Simulation summary

With r2SCAN+rVV10, we obtain for the band of the Hf-O stretch of O bonded to Hf and Mo (mixed with the antisymmetric Hf-O stretch of OH bonded to two Hf; one mode per cell) at the reacting site after the step O-H* + MoO2Cl2 → O-MoO2Cl* + HCl on hydroxylated (001)-oriented monoclinic HfO2 surface with 7.6 × 10¹⁴ bridging OH/cm² (cell covering 1.1 square nanometres) (remark: the product may have lower forms; less sure, as it couples to atoms that were held) a participation of the named motion in the band of 30 %.
Calculations on the band of the Ru-C stretch of CH bonded to two C and Ru (one mode per cell) at the reacting site before the step O-Ru(C5H5)* + H2O + H2O → O-Ru(OH)* + CpH + H2O (earlier: RuCp2 binds at O-H and loses Cp as CpH) on α-cristobalite SiO2(101) with 4.9 single silanols per nm² (1.6 nm² cell) with r2SCAN+rVV10 (remark: less sure, as it couples to atoms that were held) yield a participation of the named motion in the band of 68 %.